DFT results

Calculations on Ru(EtCp)2 adsorbed on TiN(111), with a full layer of O in the places of the next N (molecular adsorption, coverage 0.68 nm⁻²) with r2SCAN+rVV10 (remark: an idealized termination; a bond of the surface opens) yield a shortest Ru_ads–Ti_surf bond distance of 2.77 Å, a maximum adsorption-induced Ru–C bond length change of 0.046 Å and a largest change in C-C bond length on adsorption of 0.012 Å.